{"formula": "(110)-oriented WIr2Al surface", "sg": "P4/mmm, no. 123", "case": "slab thickness = 6.0 Å", "xc": "DFT (r2SCAN)", "mean nearest-neighbour distance [Å]": 2.587, "slab thickness between the outermost nuclei [Å]": 4.509, "shortest interatomic distance [Å]": 2.533}
{"formula": "W3Cr2N5", "sg": "P-6m2, no. 187", "case": "neutral vacant chromium site, cell size N_atoms = 40", "xc": "rMS-RPBEl", "remark": "doubtful: the cells may be in different spin or electronic states, so their differences needn't come from the stated change", "DOS within ~0.4 eV of EF [states/eV per atom]": 0.441}
{"formula": "SnGeSe4", "sg": "P21/m, no. 11", "case": "freestanding sheet, 2-layer", "xc": "HSE06+D3", "mean nearest-neighbour distance [Å]": 2.582, "separation of the outermost nuclei along the surface normal [Å]": 9.488, "mean interlayer spacing ⟨d⟩ [Å]": 6.292}
{"formula": "TaNbAgS4", "sg": "P3m1", "xc": "DFT (LDA)", "DOS within ~0.2 eV of EF [states/eV per atom]": 0.423}
{"formula": "(11-20)-oriented CsGaBiH surface", "sg": "P3m1, no. 156", "case": "slab thickness = 9.1 Å", "xc": "DFT-PBEsol", "slab thickness between the outermost nuclei [Å]": 9.000, "shortest interatomic distance [Å]": 1.611}
{"formula": "(001)-oriented HfZrCoAs surface", "sg": "P21/m, no. 11", "case": "slab thickness = 14.0 Å", "xc": "DFT (r2SCAN)", "mean nearest-neighbour distance [Å]": 2.514, "slab thickness between the outermost nuclei [Å]": 12.48, "shortest interatomic distance [Å]": 2.427}
{"formula": "TlF3", "sg": "Pnma", "case": "(010) surface, 10.6 Å film", "xc": "DFT (r2SCAN)", "theoretical Eg (direct) [eV]": 2.340}
{"formula": "(010)-oriented In2GaSb3 surface", "sg": "Imm2, no. 44", "case": "slab thickness = 13.5 Å", "xc": "DFT-PBEsol", "surface energy per unit area [J/m^2]": 0.47}
{"formula": "PdNi5", "sg": "P-62m", "xc": "DFT (r2SCAN)", "remark": "doubtful: it includes the strain energy of another functional's geometry", "enthalpy of formation [eV per atom]": 0.08}
{"formula": "Mg2CdZnO4", "sg": "Pm, no. 6", "case": "neutral vacant oxygen site (site 1 of 8), cell size N_atoms = 64", "xc": "RS-DDH", "theoretical widest gap in the density of states around EF [eV]": 3.158, "theoretical E_gap (HOMO-LUMO) [eV]": 3.158}
{"formula": "Pd4Mn5PtNi4", "sg": "Amm2, no. 38", "xc": "DFT-PBEsol", "remark": "not the ground state", "magnetization M [Bohr magnetons per atom]": 1.63}
{"formula": "RbK5P2", "sg": "P3m1", "xc": "HISS", "theoretical Eg (direct) [eV]": 1.102}
{"formula": "Ga4S3Te3", "sg": "Cm, no. 8", "case": "freestanding sheet, 2-layer", "xc": "r2SCAN+D3(BJ)", "cleavage energy [J/m^2]": 0.20}
{"formula": "Ti4AlSnC2", "sg": "P-6m2, no. 187", "case": "neutral antisite titanium on the tin sublattice, cell size N_atoms = 32", "xc": "hybrid DFT (HSE06)", "DOS within ~0.4 eV of EF [states/eV per atom]": 0.385}
{"formula": "K2TaNbO6", "sg": "Cm, no. 8", "case": "neutral vacant potassium site (site 1 of 2), 30-atom supercell, elemental reference states", "xc": "SOGGA", "remark": "doubtful: it includes the strain energy of another functional's geometry", "formation energy [eV]": 4.47}
{"formula": "Sc3Hf4Zr4", "sg": "Immm", "case": "(001) surface, 17.4 Å film", "xc": "hybrid DFT (HSE06)", "remark": "doubtful: it includes the strain energy of another functional's geometry", "surface energy per unit area [J/m^2]": 1.97}